Relaxed structures from a DFT study of In on Si's site at the Si core of the basal 90° Shockley partial in SiC (P63mc)

They can include metastable forms and reference structures, such as a clean host or a free molecule. Learned potentials proposed many of the starting structures, and made any amorphous part.

The defect in the dipole's cell (C448InSi447, charge -1), relaxed in r2SCAN:
896
Lattice="19.5304 -20.1947 -1.4829 17.7455 20.1947 1.5496 0 0 12.3107" pbc="T T T"
C 7.012 -2.979 -0.085
Si 5.334 -2.253 -0.105
C 19.108 -17.969 -0.035
Si 20.904 -17.346 -0.036
C 20.987 -15.452 -0.012
C 15.695 -15.421 -0.014
Si 17.466 -14.801 -0.009
Si 22.778 -14.828 -0.005
C 17.502 -12.907 0.013
C 22.816 -12.923 0.022
Si 15.739 -12.274 0.014
Si 21.043 -12.288 0.02
Si 26.39 -12.314 0.045
C 10.43 -10.411 0.024
C 15.737 -10.394 0.033
C 21.052 -10.393 0.04
Si 13.963 -9.777 0.033
Si 19.272 -9.76 0.041
Si 24.619 -9.749 0.049
C 8.648 -7.949 0.005
Si 10.42 -7.356 0.038
C 31.813 -5.316 0.029
Si 6.935 -4.852 -0.034
Si 28.176 -4.569 0.039
C 33.738 -2.81 -0.006
C 28.162 -2.598 0.004
Si 31.966 -2.146 -0.017
C 26.399 -10.399 0.052
C 13.941 -7.898 0.052
C 19.249 -7.864 0.061
C 24.614 -7.835 0.064
C 29.973 -7.825 0.053
Si 15.696 -7.258 0.061
Si 21.021 -7.231 0.066
Si 26.399 -7.177 0.066
C 10.412 -5.506 0.062
C 15.643 -5.374 0.086
C 20.965 -5.341 0.087
C 26.38 -5.26 0.077
Si 12.138 -4.818 0.086
Si 17.391 -4.727 0.091
Si 22.737 -4.694 0.092
C 12.082 -2.933 0.133
C 17.274 -2.835 0.115
C 22.617 -2.801 0.119
Si 15.48 -2.218 0.125
Si 20.792 -2.186 0.116
Si 26.188 -2.096 0.095
C 20.568 -0.303 0.134
C 25.718 -0.32 0.085
Si 18.767 0.323 0.128
Si 24.015 0.353 0.147
Si 10.32 -2.406 0.157
C 15.251 -0.333 0.153
Si 13.426 0.28 0.199
C 9.897 -0.573 0.453
C 8.309 -0.558 1.1
C 29.638 -0.186 1.336
C 4.439 -2.875 1.446
Si 7.891 -2.391 1.44
Si 2.715 -2.214 1.449
C 2.935 -0.318 1.41
Si 4.761 0.292 1.363
Si 31.417 0.389 1.436
C 4.941 2.183 1.428
Si 6.78 2.768 1.437
Si 18.249 -17.332 1.507
C 23.66 -15.472 1.53
C 18.333 -15.44 1.527
Si 14.841 -14.77 1.53
Si 20.113 -14.813 1.531
Si 7.767 -7.35 1.537
C 7.78 -5.493 1.52
C 30.999 -2.756 1.534
Si 34.671 -2.184 1.526
Si 29.199 -2.04 1.516
C 34.887 -0.29 1.491
Si 36.687 0.333 1.5
C 31.596 2.28 1.503
Si 33.364 2.884 1.513
Si 28.17 3.049 1.534
C 6.822 4.676 1.493
C 28.2 4.9 1.544
Si 29.959 5.466 1.542
Si 10.43 10.44 1.544
C 15.801 12.31 1.53
C 21.1 12.285 1.533
Si 17.585 12.932 1.527
Si 22.872 12.887 1.534
Si 12.241 12.977 1.529
C 17.646 14.825 1.505
C 22.909 14.764 1.51
Si 14.098 15.487 1.504
Si 19.436 15.452 1.499
C 19.557 17.35 1.468
Si 17.813 17.996 1.469
C 14.863 -12.887 1.551
C 20.153 -12.914 1.555
C 25.49 -12.947 1.576
Si 13.096 -12.267 1.553
Si 18.385 -12.283 1.556
Si 23.713 -12.296 1.567
C 13.09 -10.4 1.57
C 18.389 -10.394 1.575
C 23.725 -10.392 1.583
Si 11.313 -9.805 1.566
Si 16.613 -9.764 1.577
Si 21.942 -9.756 1.583
Si 27.291 -9.747 1.594
C 11.302 -7.942 1.577
C 16.587 -7.874 1.597
C 21.926 -7.854 1.602
C 27.296 -7.821 1.601
Si 13.053 -7.297 1.593
Si 18.351 -7.242 1.603
Si 23.706 -7.211 1.606
Si 29.078 -7.167 1.59
C 13.018 -5.423 1.62
C 18.293 -5.355 1.625
C 23.662 -5.316 1.626
C 29.091 -5.236 1.579
Si 9.542 -4.917 1.602
Si 14.751 -4.751 1.63
Si 20.053 -4.713 1.63
Si 30.922 -4.655 1.565
Si 25.442 -4.646 1.63
C 10.51 2.086 1.649
C 15.936 2.203 1.65
C 21.248 2.229 1.642
C 26.431 2.562 1.613
Si 12.304 2.77 1.648
Si 17.701 2.837 1.639
Si 22.996 2.867 1.639
C 12.237 4.673 1.605
C 17.614 4.727 1.61
C 22.923 4.759 1.606
Si 8.628 5.288 1.561
Si 14.021 5.333 1.603
Si 19.381 5.364 1.605
Si 24.667 5.433 1.592
C 8.637 7.219 1.555
C 13.992 7.24 1.578
C 19.339 7.258 1.581
C 24.643 7.307 1.576
C 29.963 7.334 1.56
Si 12.205 7.866 1.57
Si 17.56 7.88 1.578
Si 22.87 7.894 1.577
Si 28.182 7.923 1.563
C 12.207 9.779 1.551
C 17.551 9.772 1.556
C 22.856 9.769 1.561
Si 15.777 10.408 1.551
Si 21.089 10.397 1.555
Si 26.397 10.381 1.565
C 9.557 -3.086 1.667
C 14.649 -2.858 1.662
C 19.931 -2.821 1.653
C 25.344 -2.754 1.666
Si 12.867 -2.259 1.682
Si 18.125 -2.201 1.654
Si 23.489 -2.154 1.664
C 17.914 -0.316 1.668
C 23.22 -0.279 1.71
Si 16.104 0.309 1.682
Si 21.422 0.336 1.678
C 12.575 -0.376 1.764
In 26.698 0.45 1.818
Si 10.706 0.186 1.892
Si 7.493 0.207 2.746
C 5.622 -0.36 2.873
Si 28.919 0.559 2.922
C 19.109 -17.969 3.043
Si 20.905 -17.346 3.042
Si 6.935 -4.852 3.044
C 7.012 -2.979 2.992
Si 5.334 -2.253 2.973
C 32.25 -0.261 2.989
Si 2.076 0.321 2.957
Si 34.043 0.35 3.026
C 7.687 2.105 2.967
C 2.245 2.213 2.981
Si 4.058 2.826 2.975
Si 5.932 5.332 3.033
C 14.977 14.841 3.045
C 20.29 14.808 3.043
Si 22.071 15.422 3.04
Si 16.779 15.466 3.04
C 16.898 17.364 3.014
C 20.987 -15.452 3.066
C 15.697 -15.421 3.066
Si 17.467 -14.8 3.07
Si 22.778 -14.828 3.073
C 17.503 -12.907 3.091
C 22.816 -12.923 3.1
Si 15.739 -12.274 3.093
Si 21.043 -12.288 3.098
Si 26.39 -12.315 3.123
C 10.43 -10.412 3.102
C 15.737 -10.394 3.112
C 21.052 -10.394 3.117
C 26.4 -10.399 3.129
Si 13.963 -9.777 3.112
Si 19.272 -9.76 3.119
Si 24.619 -9.749 3.126
C 8.648 -7.949 3.082
C 13.941 -7.898 3.13
C 19.248 -7.864 3.138
C 24.614 -7.835 3.142
C 29.973 -7.825 3.13
Si 10.42 -7.356 3.115
Si 15.696 -7.258 3.139
Si 21.021 -7.232 3.144
Si 26.399 -7.178 3.144
C 10.412 -5.506 3.14
C 31.814 -5.318 3.105
Si 28.179 -4.571 3.121
C 33.74 -2.812 3.071
C 28.169 -2.606 3.097
Si 31.969 -2.148 3.059
C 34.213 2.242 3.05
C 29.037 2.423 3.055
Si 9.546 2.693 3.139
Si 30.781 2.957 3.052
C 9.529 4.627 3.118
C 14.935 4.711 3.148
C 20.275 4.738 3.148
C 30.827 4.832 3.075
C 25.539 4.855 3.146
Si 11.321 5.298 3.133
Si 16.71 5.354 3.144
Si 22.034 5.379 3.141
Si 27.301 5.472 3.092
C 11.311 7.221 3.111
C 16.671 7.253 3.12
C 21.996 7.268 3.12
C 27.296 7.335 3.102
Si 9.531 7.867 3.095
Si 14.885 7.874 3.114
Si 20.221 7.882 3.117
Si 25.519 7.913 3.113
C 9.537 9.788 3.083
C 14.882 9.773 3.093
C 20.207 9.768 3.097
C 25.511 9.777 3.105
Si 13.105 10.418 3.087
Si 18.439 10.404 3.091
Si 23.738 10.387 3.097
C 13.127 12.329 3.07
C 18.458 12.3 3.069
C 23.739 12.261 3.078
Si 14.92 12.946 3.065
Si 20.234 12.919 3.067
C 15.643 -5.374 3.164
C 20.965 -5.341 3.165
C 26.381 -5.263 3.16
Si 12.138 -4.818 3.163
Si 17.391 -4.727 3.168
Si 22.737 -4.694 3.172
C 12.082 -2.933 3.211
C 17.274 -2.835 3.191
C 22.617 -2.801 3.199
Si 10.32 -2.406 3.234
Si 15.48 -2.218 3.202
Si 20.793 -2.186 3.195
Si 26.191 -2.098 3.244
C 15.251 -0.333 3.229
C 20.569 -0.304 3.212
Si 18.767 0.322 3.204
C 13.244 2.172 3.2
C 18.603 2.216 3.181
C 23.87 2.255 3.186
Si 15.019 2.819 3.183
Si 20.359 2.849 3.176
Si 25.576 2.983 3.156
Si 13.426 0.28 3.276
Si 24.051 0.352 3.283
C 9.897 -0.573 3.53
C 25.742 -0.334 3.534
C 8.309 -0.558 4.178
Si 4.761 0.293 4.441
C 4.439 -2.875 4.524
Si 7.891 -2.391 4.518
Si 2.715 -2.214 4.527
C 2.934 -0.318 4.487
C 29.691 -0.203 4.45
Si 31.446 0.386 4.532
C 4.941 2.183 4.505
Si 6.78 2.768 4.515
C 19.557 17.35 4.545
Si 17.813 17.996 4.547
C 18.012 19.892 4.521
Si 18.25 -17.332 4.586
C 23.66 -15.472 4.608
C 18.333 -15.441 4.605
Si 14.835 -14.776 4.607
Si 20.113 -14.813 4.609
C 14.859 -12.892 4.628
C 20.153 -12.914 4.632
Si 13.092 -12.271 4.629
Si 18.385 -12.283 4.634
Si 23.713 -12.296 4.644
C 13.089 -10.404 4.646
Si 11.313 -9.805 4.644
Si 7.767 -7.35 4.615
C 7.779 -5.493 4.598
Si 30.927 -4.66 4.643
C 31.009 -2.764 4.613
Si 34.673 -2.184 4.604
Si 29.216 -2.051 4.592
C 34.888 -0.29 4.571
Si 36.688 0.333 4.579
C 31.602 2.279 4.585
Si 33.369 2.885 4.594
Si 28.169 3.019 4.603
C 6.822 4.676 4.571
C 28.181 4.873 4.621
Si 8.628 5.288 4.638
Si 29.95 5.452 4.617
C 8.637 7.219 4.633
C 29.956 7.324 4.637
Si 12.205 7.866 4.647
Si 28.18 7.923 4.641
C 12.207 9.778 4.628
C 17.55 9.772 4.634
C 22.855 9.77 4.639
Si 10.43 10.44 4.621
Si 15.777 10.408 4.628
Si 21.089 10.398 4.632
Si 26.398 10.381 4.643
C 15.801 12.31 4.607
C 21.099 12.285 4.61
Si 17.585 12.932 4.604
Si 22.871 12.887 4.611
Si 12.242 12.976 4.606
C 17.646 14.825 4.582
C 22.909 14.765 4.587
Si 14.099 15.486 4.581
Si 19.436 15.452 4.577
C 25.49 -12.947 4.654
C 18.389 -10.394 4.653
C 23.725 -10.393 4.661
Si 16.614 -9.764 4.655
Si 21.941 -9.758 4.661
Si 27.292 -9.748 4.672
C 11.302 -7.943 4.655
C 16.587 -7.874 4.675
C 21.924 -7.857 4.679
C 27.297 -7.824 4.679
Si 13.053 -7.297 4.671
Si 18.351 -7.243 4.681
Si 23.703 -7.216 4.684
Si 29.08 -7.17 4.669
C 13.018 -5.423 4.698
C 18.292 -5.356 4.703
C 23.656 -5.326 4.705
C 29.095 -5.24 4.658
Si 9.542 -4.916 4.68
Si 14.751 -4.751 4.707
Si 20.052 -4.714 4.708
Si 25.438 -4.669 4.72
C 9.557 -3.086 4.744
C 14.649 -2.859 4.739
C 19.928 -2.822 4.729
Si 18.123 -2.201 4.731
Si 23.483 -2.158 4.747
C 17.912 -0.316 4.744
C 10.51 2.086 4.726
C 15.935 2.203 4.727
C 21.245 2.23 4.721
C 26.436 2.377 4.7
Si 12.304 2.77 4.725
Si 17.7 2.837 4.716
Si 22.991 2.872 4.713
C 12.237 4.673 4.682
C 17.613 4.727 4.687
C 22.92 4.762 4.686
Si 14.021 5.332 4.681
Si 19.38 5.364 4.682
Si 24.662 5.439 4.674
C 13.992 7.24 4.656
C 19.339 7.259 4.659
C 24.64 7.311 4.658
Si 17.559 7.88 4.655
Si 22.868 7.896 4.656
C 25.333 -2.797 4.773
Si 12.867 -2.259 4.759
C 12.575 -0.376 4.842
C 23.182 -0.28 4.803
Si 16.103 0.309 4.758
Si 21.404 0.336 4.762
Si 26.624 0.516 4.942
Si 10.705 0.187 4.97
Si 7.493 0.207 5.824
Si 28.838 0.542 5.906
C 5.622 -0.36 5.951
Si 2.076 0.321 6.035
C 7.687 2.105 6.044
C 19.11 -17.97 6.122
Si 20.905 -17.346 6.12
C 20.987 -15.452 6.144
C 15.692 -15.424 6.142
Si 17.464 -14.802 6.147
Si 6.935 -4.852 6.122
C 7.012 -2.979 6.07
Si 5.334 -2.253 6.05
Si 31.974 -2.149 6.139
C 32.265 -0.263 6.079
Si 34.05 0.349 6.111
C 2.245 2.213 6.059
C 34.215 2.241 6.131
C 29.013 2.395 6.126
Si 4.058 2.826 6.053
Si 30.769 2.943 6.127
Si 5.932 5.332 6.111
C 13.127 12.329 6.148
C 18.458 12.3 6.147
Si 14.92 12.945 6.143
Si 20.234 12.919 6.145
C 14.978 14.841 6.123
C 20.29 14.808 6.121
Si 22.071 15.422 6.117
Si 16.779 15.466 6.118
C 16.899 17.363 6.092
Si 22.779 -14.828 6.151
C 17.501 -12.908 6.168
C 22.816 -12.923 6.177
Si 15.737 -12.276 6.17
Si 21.043 -12.288 6.176
Si 26.39 -12.315 6.201
C 10.429 -10.414 6.179
C 15.737 -10.396 6.189
C 21.052 -10.394 6.195
C 26.4 -10.4 6.207
Si 13.963 -9.778 6.189
Si 19.272 -9.761 6.196
Si 24.619 -9.751 6.204
C 8.648 -7.949 6.16
C 13.94 -7.899 6.207
C 19.248 -7.865 6.216
C 24.615 -7.837 6.22
C 29.974 -7.827 6.208
Si 10.42 -7.355 6.193
Si 15.695 -7.258 6.216
Si 21.02 -7.233 6.221
Si 26.401 -7.185 6.224
C 10.412 -5.506 6.217
C 15.642 -5.375 6.241
C 20.962 -5.343 6.242
C 26.387 -5.274 6.241
C 31.816 -5.318 6.185
Si 12.138 -4.817 6.241
Si 17.39 -4.727 6.246
Si 22.733 -4.697 6.248
Si 28.179 -4.577 6.195
C 33.743 -2.813 6.151
C 28.172 -2.606 6.165
Si 9.546 2.693 6.217
Si 25.576 2.961 6.235
C 9.529 4.627 6.196
C 14.935 4.711 6.226
C 20.273 4.739 6.226
C 25.546 4.83 6.208
C 30.815 4.819 6.152
Si 11.321 5.298 6.211
Si 16.71 5.354 6.221
Si 22.03 5.38 6.218
Si 27.3 5.466 6.168
C 11.312 7.221 6.188
C 16.671 7.253 6.197
C 21.994 7.269 6.197
C 27.294 7.329 6.178
Si 9.532 7.866 6.172
Si 14.885 7.874 6.192
Si 20.22 7.883 6.195
Si 25.519 7.915 6.19
C 9.538 9.787 6.161
C 14.882 9.773 6.171
C 20.207 9.768 6.175
C 25.512 9.777 6.183
Si 13.105 10.418 6.165
Si 18.438 10.404 6.169
Si 23.738 10.387 6.175
C 23.739 12.261 6.156
C 12.082 -2.932 6.288
C 17.272 -2.835 6.269
C 22.607 -2.806 6.277
Si 10.32 -2.406 6.312
Si 15.479 -2.218 6.28
Si 20.785 -2.188 6.272
Si 26.214 -2.079 6.286
C 15.249 -0.333 6.306
C 20.553 -0.306 6.292
Si 18.759 0.322 6.284
Si 24.043 0.363 6.339
C 13.244 2.172 6.277
C 18.6 2.216 6.259
C 23.867 2.258 6.261
Si 15.018 2.819 6.261
Si 20.355 2.851 6.253
Si 13.425 0.28 6.353
C 25.843 -0.221 6.458
C 9.897 -0.572 6.608
C 8.309 -0.558 7.255
C 29.628 -0.194 7.484
Si 4.761 0.292 7.518
C 4.439 -2.875 7.601
Si 7.891 -2.391 7.596
Si 2.715 -2.214 7.604
C 2.935 -0.318 7.565
Si 31.416 0.386 7.594
C 4.941 2.183 7.583
Si 6.78 2.768 7.592
C 6.822 4.676 7.649
C 19.557 17.349 7.623
Si 17.813 17.996 7.625
C 18.012 19.892 7.599
Si 18.248 -17.333 7.662
C 23.66 -15.472 7.686
C 18.332 -15.441 7.682
Si 14.833 -14.777 7.685
Si 20.112 -14.813 7.686
C 14.858 -12.893 7.706
C 20.153 -12.915 7.71
C 25.49 -12.947 7.732
Si 13.091 -12.272 7.707
Si 18.384 -12.284 7.711
Si 23.713 -12.297 7.722
C 13.088 -10.404 7.723
C 18.388 -10.395 7.731
C 23.725 -10.393 7.739
Si 11.313 -9.806 7.721
Si 16.613 -9.765 7.732
Si 21.942 -9.757 7.738
Si 27.293 -9.751 7.75
C 11.302 -7.943 7.732
Si 7.767 -7.35 7.692
Si 13.053 -7.297 7.748
Si 29.08 -7.171 7.746
C 7.78 -5.493 7.676
C 29.094 -5.239 7.735
Si 30.925 -4.658 7.72
C 31.003 -2.759 7.689
Si 34.674 -2.185 7.683
Si 29.207 -2.049 7.665
C 34.893 -0.291 7.653
Si 36.69 0.333 7.659
C 31.591 2.276 7.66
Si 33.363 2.882 7.67
Si 28.167 3.018 7.682
C 28.179 4.87 7.697
Si 8.628 5.287 7.716
Si 24.665 5.428 7.745
Si 29.948 5.45 7.696
C 8.638 7.218 7.71
C 13.992 7.24 7.734
C 19.338 7.259 7.737
C 24.642 7.302 7.73
C 29.955 7.322 7.715
Si 12.205 7.865 7.725
Si 17.559 7.88 7.733
Si 22.869 7.893 7.732
Si 28.179 7.921 7.718
C 12.207 9.778 7.706
C 17.55 9.772 7.712
C 22.856 9.768 7.716
Si 10.43 10.439 7.7
Si 15.777 10.408 7.706
Si 21.089 10.397 7.71
Si 26.398 10.382 7.72
C 15.8 12.31 7.685
C 21.1 12.284 7.688
Si 17.585 12.932 7.682
Si 22.872 12.887 7.689
Si 12.243 12.975 7.685
C 17.646 14.825 7.66
C 22.909 14.765 7.665
Si 14.101 15.485 7.659
Si 19.436 15.452 7.655
C 16.586 -7.875 7.752
C 21.926 -7.855 7.757
C 27.299 -7.829 7.757
Si 18.35 -7.243 7.758
Si 23.706 -7.213 7.761
C 13.018 -5.423 7.775
C 18.29 -5.356 7.78
C 23.661 -5.318 7.78
Si 9.542 -4.916 7.757
Si 14.751 -4.751 7.785
Si 20.05 -4.715 7.785
Si 25.443 -4.653 7.783
C 9.557 -3.086 7.822
C 14.649 -2.858 7.817
C 19.923 -2.824 7.807
C 25.343 -2.758 7.818
Si 12.867 -2.259 7.837
Si 18.119 -2.201 7.809
Si 23.477 -2.161 7.816
C 17.904 -0.316 7.822
Si 16.099 0.309 7.837
Si 21.405 0.335 7.828
C 10.51 2.086 7.804
C 15.934 2.203 7.805
C 21.244 2.229 7.796
C 26.431 2.389 7.784
Si 12.304 2.77 7.803
Si 17.698 2.838 7.793
Si 22.987 2.874 7.791
C 12.237 4.673 7.76
C 17.612 4.727 7.765
C 22.919 4.762 7.76
Si 14.021 5.332 7.758
Si 19.378 5.365 7.76
C 12.575 -0.376 7.92
C 23.199 -0.284 7.859
Si 10.706 0.187 8.048
Si 26.615 0.54 8.018
Si 7.493 0.207 8.902
C 5.622 -0.36 9.029
Si 28.827 0.549 8.982
C 7.012 -2.979 9.147
Si 5.334 -2.253 9.128
C 32.243 -0.262 9.146
Si 2.077 0.321 9.113
C 7.687 2.105 9.122
C 2.246 2.212 9.136
Si 4.059 2.826 9.131
C 19.108 -17.97 9.198
Si 20.904 -17.346 9.197
C 20.987 -15.452 9.221
C 15.693 -15.423 9.219
Si 17.464 -14.802 9.224
Si 22.778 -14.828 9.228
C 17.501 -12.908 9.246
Si 15.737 -12.276 9.247
C 8.648 -7.949 9.237
Si 6.935 -4.852 9.199
C 33.739 -2.81 9.227
C 28.166 -2.602 9.239
Si 31.968 -2.148 9.216
Si 34.039 0.349 9.183
C 34.21 2.24 9.207
C 29.01 2.397 9.202
Si 30.767 2.943 9.205
C 30.814 4.818 9.23
Si 5.932 5.332 9.189
Si 27.299 5.465 9.247
C 9.539 9.786 9.239
C 14.882 9.773 9.249
Si 13.105 10.418 9.243
Si 18.438 10.404 9.247
C 13.128 12.329 9.226
C 18.458 12.3 9.225
C 23.739 12.261 9.233
Si 14.92 12.945 9.221
Si 20.234 12.919 9.222
C 14.978 14.841 9.202
C 20.29 14.808 9.199
Si 22.071 15.422 9.195
Si 16.78 15.466 9.196
C 16.9 17.363 9.17
C 22.816 -12.923 9.255
Si 21.042 -12.288 9.253
Si 26.39 -12.315 9.279
C 10.429 -10.412 9.256
C 15.737 -10.395 9.266
C 21.052 -10.394 9.273
C 26.4 -10.4 9.285
Si 13.963 -9.777 9.266
Si 19.272 -9.761 9.274
Si 24.619 -9.75 9.282
C 13.941 -7.898 9.284
C 19.248 -7.865 9.293
C 24.615 -7.836 9.297
C 29.974 -7.826 9.286
Si 10.42 -7.356 9.27
Si 15.695 -7.258 9.294
Si 21.02 -7.233 9.299
Si 26.401 -7.183 9.296
C 10.412 -5.506 9.295
C 15.642 -5.374 9.319
C 20.963 -5.343 9.319
C 26.384 -5.271 9.307
C 31.814 -5.316 9.262
Si 12.138 -4.818 9.318
Si 17.39 -4.727 9.324
Si 22.733 -4.697 9.324
Si 28.177 -4.575 9.271
C 17.272 -2.835 9.348
C 22.607 -2.806 9.349
Si 20.784 -2.188 9.346
C 18.6 2.216 9.335
C 23.862 2.26 9.335
Si 9.546 2.693 9.295
Si 15.018 2.819 9.339
Si 20.354 2.851 9.33
Si 25.569 2.967 9.321
C 9.529 4.626 9.274
C 14.935 4.711 9.304
C 20.272 4.739 9.302
C 25.543 4.833 9.285
Si 11.322 5.297 9.289
Si 16.71 5.354 9.299
Si 22.03 5.381 9.296
C 11.312 7.22 9.266
C 16.671 7.253 9.275
C 21.994 7.269 9.274
C 27.294 7.329 9.255
Si 9.532 7.865 9.25
Si 14.885 7.873 9.27
Si 20.22 7.883 9.272
Si 25.519 7.915 9.264
C 20.207 9.768 9.252
C 25.512 9.777 9.259
Si 23.738 10.387 9.252
C 12.083 -2.932 9.366
Si 10.32 -2.406 9.39
Si 15.479 -2.218 9.358
Si 26.208 -2.079 9.354
C 15.249 -0.333 9.386
C 20.552 -0.305 9.359
Si 13.425 0.28 9.432
Si 18.758 0.322 9.356
Si 24.027 0.364 9.407
C 13.244 2.172 9.355
C 25.817 -0.224 9.482
C 9.897 -0.572 9.686
C 8.309 -0.558 10.333
C 2.936 -0.318 10.643
C 29.621 -0.19 10.561
Si 4.762 0.292 10.596
Si 18.248 -17.333 10.739
C 4.439 -2.875 10.679
Si 7.891 -2.391 10.673
Si 2.715 -2.214 10.682
Si 29.202 -2.046 10.744
C 34.887 -0.291 10.725
Si 36.688 0.333 10.734
Si 31.41 0.387 10.671
C 4.941 2.183 10.661
C 31.589 2.277 10.737
Si 6.78 2.768 10.67
Si 33.361 2.882 10.747
C 6.822 4.676 10.726
C 17.646 14.825 10.738
C 22.909 14.764 10.743
Si 14.1 15.487 10.737
Si 19.436 15.452 10.733
C 19.558 17.349 10.701
Si 17.814 17.996 10.703
C 18.014 19.891 10.678
C 23.66 -15.472 10.763
C 18.332 -15.441 10.759
Si 14.835 -14.776 10.762
Si 20.112 -14.813 10.764
C 14.86 -12.891 10.783
C 20.153 -12.914 10.787
C 25.49 -12.947 10.81
Si 13.094 -12.268 10.784
Si 18.384 -12.283 10.788
Si 23.713 -12.296 10.8
C 13.089 -10.401 10.8
C 18.389 -10.394 10.808
C 23.725 -10.392 10.816
Si 11.313 -9.805 10.799
Si 16.613 -9.764 10.809
Si 21.941 -9.757 10.816
Si 27.292 -9.747 10.827
C 11.302 -7.942 10.81
C 16.587 -7.874 10.829
C 21.924 -7.856 10.834
C 27.296 -7.822 10.834
Si 7.767 -7.35 10.77
Si 13.053 -7.297 10.826
Si 18.351 -7.242 10.836
Si 23.703 -7.215 10.839
Si 29.079 -7.168 10.824
C 7.78 -5.493 10.753
C 29.092 -5.236 10.812
Si 9.542 -4.917 10.835
Si 25.438 -4.663 10.85
Si 30.923 -4.656 10.798
C 30.999 -2.756 10.766
Si 34.671 -2.184 10.76
Si 28.162 3.017 10.763
C 12.237 4.673 10.838
C 17.614 4.727 10.843
C 22.918 4.763 10.836
C 28.178 4.87 10.775
Si 8.628 5.287 10.794
Si 14.021 5.332 10.836
Si 19.38 5.364 10.838
Si 24.66 5.442 10.818
Si 29.947 5.45 10.775
C 8.638 7.219 10.788
C 13.992 7.24 10.812
C 19.339 7.259 10.815
C 24.639 7.312 10.803
C 29.955 7.322 10.793
Si 12.205 7.865 10.803
Si 17.559 7.88 10.811
Si 22.868 7.897 10.809
Si 28.18 7.922 10.796
C 12.207 9.778 10.784
C 17.55 9.772 10.789
C 22.855 9.77 10.794
Si 10.43 10.439 10.777
Si 15.777 10.408 10.784
Si 21.088 10.398 10.788
Si 26.397 10.381 10.798
C 15.801 12.31 10.763
C 21.099 12.285 10.766
Si 17.585 12.932 10.76
Si 22.872 12.887 10.767
Si 12.242 12.977 10.763
C 13.018 -5.423 10.853
C 18.292 -5.355 10.858
C 23.657 -5.323 10.857
Si 14.751 -4.751 10.863
Si 20.052 -4.714 10.863
C 9.557 -3.086 10.9
C 14.649 -2.858 10.895
C 19.929 -2.822 10.886
C 25.333 -2.787 10.869
Si 12.867 -2.259 10.915
Si 18.123 -2.201 10.888
Si 23.477 -2.159 10.888
C 17.913 -0.315 10.902
C 23.169 -0.283 10.916
Si 16.103 0.309 10.915
Si 21.396 0.336 10.897
C 10.51 2.086 10.882
C 15.935 2.203 10.883
C 21.242 2.23 10.872
C 26.427 2.384 10.858
Si 12.304 2.77 10.881
Si 17.7 2.837 10.872
Si 22.987 2.874 10.872
C 12.575 -0.376 10.998
Si 10.706 0.186 11.126
Si 26.592 0.522 11.055
Si 7.493 0.207 11.979
C 5.622 -0.36 12.107
Si 28.815 0.552 12.066
C 32.246 -0.26 12.218
Si 2.076 0.321 12.19
C 7.687 2.105 12.2
C 2.245 2.212 12.214
Si 4.058 2.826 12.208
C 16.898 17.363 12.247
Si 34.04 0.35 12.258
C 34.212 2.241 12.283
C 29.008 2.401 12.283
Si 30.765 2.944 12.284
C 30.817 4.821 12.308
C 25.537 4.86 12.347
Si 5.932 5.332 12.267
Si 27.301 5.472 12.326
C 11.311 7.221 12.344
C 27.296 7.335 12.333
Si 9.532 7.866 12.328
Si 14.885 7.874 12.347
Si 25.519 7.913 12.343
C 9.538 9.788 12.317
C 14.882 9.773 12.326
C 20.207 9.768 12.33
C 25.511 9.777 12.337
Si 13.105 10.418 12.32
Si 18.439 10.404 12.325
Si 23.738 10.387 12.33
C 13.127 12.329 12.304
C 18.458 12.3 12.302
C 23.739 12.261 12.311
Si 14.92 12.946 12.299
Si 20.234 12.919 12.3
C 14.977 14.842 12.279
C 20.29 14.808 12.277
Si 22.071 15.422 12.273
Si 16.779 15.466 12.273
C 13.244 2.172 12.433
C 18.602 2.216 12.415
C 23.867 2.257 12.409
Si 9.546 2.693 12.372
Si 15.019 2.819 12.417
Si 20.358 2.849 12.41
Si 25.571 2.994 12.396
C 9.529 4.627 12.351
C 14.935 4.711 12.382
C 20.275 4.738 12.381
Si 11.321 5.298 12.366
Si 16.71 5.354 12.377
Si 22.034 5.379 12.375
C 16.671 7.253 12.353
C 21.996 7.269 12.352
Si 20.221 7.883 12.35
C 18.012 19.892 13.754
